First-principles data

LDA run on monoclinic H4FeMnO4 (P2/m), nanosheet, layer count 2 (remark: not the ground state) finished: highest spin moment of any atom = 4.149 μ_B
PET-OMat-S (machine-learned potential) run on hexagonal tantalum germanide (TaGe2) (P6_222), (0001) surface, 11.2 Å thick layer finished: surface energy per unit area = 1.5 J m⁻²
r2SCAN run on CaPd2As2 (I4/mmm), (100) surface, 6.4 Å film (remark: doubtful) finished: work function Φ = 4.0 eV
HSE06@PBE run on wurtzite GaN(10-10) slab (P6_3mc), 8.3 Å thick layer finished: E_vac − E_VBM = 6.5 eV; vs experiment: GaN (P63mc): ionisation energy = 7.5 eV (p-type; sum of electron affinity and band gap)
PBEsol run on tetragonal ScMgSe2I (I-4m2) finished: formation energy = -1.2 eV/atom
PBE+D4 run on orthorhombic InS(001) slab, 5.9 Å thick layer finished: calculated VBM–CBM gap = 0.8 eV; vs experiment: bulk InS (orthorhombic, Pnnm): band gap = 1.9 eV
MACE-MPA-0 (machine-learned potential) run on monoclinic Cd4MgSTe4(010) slab (Cm), 4.6 Å thick layer finished: surface energy per unit area = 0.2 J m⁻²
PET-OMat-S+D3(BJ) (machine-learned potential) run on monoclinic MoWS2Se2 (Cm), nanosheet, layer count 3 finished: cleavage energy = 0.5 J m⁻²
PBE run on monoclinic titanium palladium silicide (TiPdSi2) (P2_1/m), (010) surface, 3.5 Å thick layer finished: work function Φ = 4.6 eV
PBE run on monoclinic GeSi5N8 (Pm), O_N defect (site 6 of 8), 1 in every 24 substituted finished: unit cell dimension a = 7.726 Å, unit cell dimension b = 2.976 Å, unit-cell parameter c = 7.755 Å, doped-site bond distance d_avg, averaged over the 3 nearest neighbours = 1.842 Å, per-atom volume change ΔV/V_0 = 0.884 %
PET-OMat-S (machine-learned potential) run on orthorhombic CrGeTe2(001) slab (Pnnm), 6.1 Å thick layer finished: surface energy per unit area = 0.4 J m⁻²
PBEsol run on monoclinic Ta-Nb-W compound TaNbW2 (P2/m) finished: bulk modulus = 257 GPa
revPBE run on cubic aluminum indium nitride (Al3InN4) (P-43m), Sn_In defect, 1 in every 4 substituted (remark: doubtful) finished: total spin magnetic moment of the cell = 0.292 μ_B, highest spin moment of any atom = 0.008 μ_B
PBE run on rhombohedral indium gallium zinc oxide (InGaZnO4) (R3m), Si_Ga defect, 14.3% Si-doped finished: unit cell dimension a = 3.363 Å, unit-cell parameter c = 26.04 Å, doped-site bond distance d_avg, averaged over the 5 nearest neighbours = 1.777 Å, per-atom volume change ΔV/V_0 = -0.268 %
PBE run on rhombohedral cesium bismuth fluoride (CsBiF6) (R-3), (11-20) surface, 12.0 Å thick layer (remark: doubtful: it includes the strain energy of another functional's geometry) finished: surface energy per unit area = 0.1 J m⁻²
PBEsol run on orthorhombic tantalum titanium silicide (Ta3Ti5Si8) (Pmm2) finished: DOS within ~0.4 eV of E_F = 0.592 states/eV per atom
WC run on tetragonal ScGaPN (I-4m2) finished: calculated VBM–CBM gap = 0.0 eV
PBEsol run on GaAl2As3 (Immm) finished: DOS within ~0.4 eV of E_F = 0.429 states/eV per atom, G_H = 27.28 GPa, Hill Young's modulus E_H = 74.11 GPa, ν_H = 0.358
PBEsol run on monoclinic TiHfGe2Si2(100) slab (C2), 6.6 Å thick layer (remark: doubtful: it includes the strain energy of another functional's geometry) finished: surface energy per unit area = 1.8 J m⁻²
PBEsol run on cubic perovskite SrNbO3 (Pm-3m) finished: DOS within ~0.4 eV of E_F = 0.236 states/eV per atom
HSE06+D3(BJ) run on orthorhombic SnGeN2(010) slab (Ima2), 3.8 Å thick layer finished: E_vac − E_VBM = 5.4 eV
HSE06 run on zincblende SiGe, Ge_i (q = 0) defect, 54 atoms/cell finished: calculated maximum gap around the Fermi energy = 0.939 eV, calculated highest occupied to lowest unoccupied eigenvalue gap = 0.939 eV; vs experiment: Si0.5Ge0.5 (alloy, amorphous): optical gap = 1.45 eV (film, hydrogenated a-Si,Ge:H, about 50 at.% Ge, glow discharge, Tauc plot)
r2SCAN run on hexagonal Ni-Cd-Pb compound Ni2CdPb (P-6m2) finished: DOS within ~0.4 eV of E_F = 0.536 states/eV per atom
MACE-MPA-0 (machine-learned potential) run on orthorhombic MgSiO3 perovskite, V_O (q = 0) defect (next to 2 Si), 40-atom cell, chemical potentials of the pure elements finished: formation enthalpy = 6.6 eV